Computed values

Q: What does PBEsol ΔSCF on r2SCAN+rVV10 geometries give for an O atom (in a molecule with no bond to the surface; bonded to C; accepting an H bond from O) of intact adsorbed benzaldehyde on (101) face of alpha-cristobalite SiO2 with 2.4 O-bound trimethylsilyl groups and 2.4 OH groups per square nanometre (θ = 0.61 nm⁻²) (remark: not checked against measurements; one of several forms of this termination; at best metastable, as a reacted form is lower)?
A: The core-level O 1s binding-energy shift (relative to O bonded to C in gaseous benzaldehyde) is -0.34 eV.